When Ni1 Pt2 Ti1 in I4/mmm is calculated with TPSS, the computed band gap is 0.0 eV.